When rhombohedral Pu₃Se₈Y₅ (R-3m) is calculated with r²SCAN, the weight gain in the first step of aluminum uptake is 1.2 %.
When monoclinic OTi₅ (C2/c) is calculated with r²SCAN, the weight gain in the first step of aluminum uptake is 7.0 %.